Computed values

PBEsol ΔSCF on r2SCAN+rVV10 geometries run on clean (111) surface of iridium, surface Ir atom (bonded to 9 Ir, and to C of the adsorbate; 0.2 Å above the adsorbate-free surface's top heavy atom; one of 2 alike) beside reacted Cr(CO)6 (split into C4CrO4 (on Ir) and 2 × CO (on Ir)), adsorbed at a surface density of 0.98 × 10¹⁴ per cm² (remark: its lab check passed, but had no case like this; other products may be lower) finished: Ir 4f7/2 core-level binding energy (CLBE, Fermi-level reference, aligned to one measured peak) = 61.03 eV, Ir 4f7/2 binding energy shift relative to the substrate peak = 0.23 eV
optB88-vdW//rev-vdW-DF2 run on Ru(CH3C(CH)C(CH2)CH3)(CO)3(ads) → Ru(CO)3(ads) + CH3C(CH)C(CH2)CH3(ads) on Ru(0001) (remark: the same calculation in rev-vdW-DF2 missed its lab check; the top lies below the separated reactants or products) finished: activation energy from the adsorbed reactant = -0.02 eV
GGA-PBEsol run on Au at the Cu/β-Si3N4 coincidence phase boundary, (111) plane of Cu against (0001) plane of β-Si3N4, one solute per 0.50 nm² of interface, lattice-matched at 9:1 surface cells with a 0° twist, mismatch strain of -0.3% and -0.3% taken up by Si3N4 (remark: the same calculation in r2SCAN missed its lab check; an idealized interface, with no sites tried inside the Si3N4; the conductor would break within itself first; the fracture surfaces are metastable; includes a transfer of charge that parted faces wouldn't have) finished: change in Griffith work of interfacial separation per solute atom (Rice-Wang, negative if embrittling), solute on the Si3N4 fracture surface = 1.14 eV
rev-vdW-DF2 run on adsorbed layer of F atoms on Co/Si-terminated CoSi2(110), surface cell area 1.21 nm² (remark: the surface itself rearranges; lies above a mixture of thinner and denser layers in rev-vdW-DF2; may be far too high, as forms that rebuild the surface were set aside) finished: Φ(θ = 14.0 nm⁻²) = 6.66 eV, average Bader charge per adsorbate at a coverage of 14.0 nm⁻² = -0.81 e
r²SCAN run on amorphous In-Ga oxide (In:Ga = 1:2), O atom (of a hydroxyl; neighbours In at 2.09 Å (which has 5 O), In at 2.15 Å (6 O); H at 0.977 Å; 0.98 Å from the defect) at an O vacancy holding two H (charge +2; as one H on metal and a hydroxyl; the missing O was bonded to 1 In and 2 Ga; nearest metals Ga at 1.8 Å, In at 2.1 Å, Ga at 2.2 Å, In at 3.3 Å and Ga at 3.6 Å) (remark: such values missed their lab check; a learned potential made the glass; the structure isn't a minimum in HSE06; the sign means little, as η is near 1) finished: ¹⁷O quadrupolar coupling constant C_Q = 6.20 MHz, ηQ = 0.78
r2SCAN with semicore states run on amorphous InGaZnO4 (a-InGaZnO4), O atom (bonded to 2 In and 1 Ga at 1.85 to 2.14 Å) (the higher in coupling of 2 such), pristine structure from quench run 4 (remark: such values missed their lab check; a learned potential made the glass) finished: ¹⁷O quadrupolar coupling constant C_Q = 5.43 MHz
r²SCAN run on amorphous mixed oxide of indium, gallium and zinc in the atomic proportions 1:2:1, Ga atom (bonded to 4 O; 2.66 Å from the defect) at interstitial H (charge -1; as H on metal; nearest metals Ga at 1.6 Å, Ga at 2.4 Å, Ga at 2.7 Å, Ga at 2.8 Å and Zn at 3.4 Å) (remark: not checked against measurements; a learned potential made the glass; usually not the lowest form at this charge; without the cell's charged background, about 0.2 eV higher per unit of positive charge; with the core hole its sign may differ) finished: Ga 1s binding energy shift in the initial-state approximation, relative to the Ga mean in the pristine film = 0.07 eV, Ga 1s binding energy shift in the initial-state approximation, relative to the same atom without the defect = -0.25 eV
r2SCAN+rVV10 run on short-circuited thin-film capacitor of (001)-oriented P4mm BaTiO3 contacted by the MoO2 planes of two SrMoO3(001) electrodes, BaO-terminated film of 17 cation planes, cubic perovskite SrMoO3 electrodes coherently strained to the film, sharp interfaces, monodomain (remark: not checked against measurements; carriers spilled into the film in r2SCAN+rVV10, so barriers and fields reflect a pinned band edge, not the interface) finished: E⊥ in the film (normal to the film plane, negative if opposing P) = -1.7 MV/cm
ωB97M-V//ωB97X-D3(BJ) run on the gas-phase dissociation In(CH2SiMe3)Cl2⁻ → In(CH2SiMe3)Cl + Cl⁻ (remark: not checked against measurements) finished: energy of dissociation at 0 K = 2.09 eV
r2SCAN+rVV10 run on Zn0.67Mg0.33O (wurtzite), Zr content 4.17% of cation sites, compensating cation vacancies 4.17% of cation sites, no applied stress, one SQS realization with cell contents Zn28Mg16Zr2O48 (remark: not checked against measurements) finished: k_t² = 21.3 %
binary-encounter-Bethe (BEB) theory on Hartree-Fock orbitals with an ωB97M-V threshold run on gaseous CoBr(CO)3, name: bromotricarbonylcobalt (remark: not checked against measurements; Hartree-Fock's electronic state may differ from DFT's; a ground state's spin is unsure) finished: total electron-impact ionization cross section Q_ion(70 eV) = 13.4 Å², total electron-impact ionization cross section Q_ion(100 eV) = 13.6 Å², total electron-impact ionization cross section Q_ion(200 eV) = 11.6 Å², total electron-impact ionization cross section Q_ion(500 eV) = 7.35 Å², total electron-impact ionization cross section Q_ion(1000 eV) = 4.62 Å²
r2SCAN+rVV10 run on 6-cation-layer α-Ga2O3(11-20) slab (corundum, R-3c) in vacuum, Miller indices referred to a 5.0 × 5.0 × 13.4 Å cell, 4 H2O adsorbed per 39 Å² surface cell on each side (remark: not checked against measurements; some molecules are loosely bound and turn easily; sensitive to the arrangement of H; the k-mesh can miss a band edge) finished: ionisation energy on the higher-vacuum-level side = 7.28 eV, ionization energy (IE) on the side with the lower vacuum energy = 7.25 eV, EEA on the high-vacuum-level side of the film = 3.52 eV, electron affinity Eea of the termination with the lower vacuum energy = 3.49 eV, calculated Eg (counting any surface states) = 3.8 eV